Simulation summary

1. VMo<sub>2</sub>S<sub>5</sub>Se (P3m1): DFT (LDA) (remark: doubtful: it includes the strain energy of another functional's geometry) formation energy -1.02 eV/atom
2. K<sub>3</sub>HF<sub>2</sub> (Immm): DFT (LDA) (remark: doubtful: it includes the strain energy of another functional's geometry) formation energy -2.03 eV/atom